DFT results

Task: estimate the revPBE result for AlSb (Cmcm) (-3% uniaxial strain along [010]).
Answer: electronic density of states near the Fermi level (within about 0.2 eV) 0.376 states/eV per atom, strain energy per atom 1.327 meV/atom and longitudinal stress in uniaxial tension (+) or compression (−) -0.721 GPa

Task: estimate the DFT (PBEsol) result for RbHSO$_{4}$ (P2$_{1}$/c).
Answer: lowest Γ-point phonon frequency excluding acoustic modes (imaginary reported as negative) 31.08 1/cm